First-principles data

* diamond cubic Si, substitutional Zn neighboring F at an interstitial site, charge +1, spin 1, about Cs symmetry, nucleus: Si with 4 Si at 2.36 to 2.37 Å, 3.69 Å from the atom with the most spin, mean of 6 alike: DD-PBE0 on HSE06 geometries (remark: the ground state is unsure; not fully relaxed; sensitive to the k-mesh) net spin on the atom (in its Voronoi cell) 0.026 electrons